| Crystal | System | Method | Largest substrate-atom displacement u_max at the instant the emitted GeF2 gets clear [Å] |
|---|---|---|---|
| clean Ge(100)-p(2×2) buckled-dimer surface after addition of 6.3 HF per nm² | recoil ejection of GeF2 from the surface, T = 0 K, supercell area 1.28 nm², one trajectory following a 3.928 eV outward normal recoil of the whole GeF2 species, with its Ge atom 3.38 Å deeper than the topmost atom and 2 Ge–Ge bonds to the surface | r²SCAN molecular dynamics | 2.48 |